Simulation summary

PtCu6Tl (P-6m2) by r2SCAN meta-GGA (remark: doubtful) → density of states within about 0.2 eV of the Fermi level 0.309 states/eV per atom
YGa3 (No. 221), (001) biaxial strain, ε = -3% by r2SCAN meta-GGA → density of states within about 0.2 eV of the Fermi level 0.402 states/eV per atom, energy relative to the unstrained cell 21.01 meV/atom, mean in-plane stress, positive in tension -5.811 GPa
Cu3SbS4 (No. 215), (110) biaxial strain, ε = -3% by DFT (PBEsol) → density of states within about 0.2 eV of the Fermi level 0.525 states/eV per atom, energy relative to the unstrained cell 6.652 meV/atom, mean in-plane stress, positive in tension -1.867 GPa
RhNiAl2 (No. 225) by DFT-LDA → density of states within about 0.2 eV of the Fermi level 0.587 states/eV per atom, mean Fermi velocity 5.079 10⁵ m/s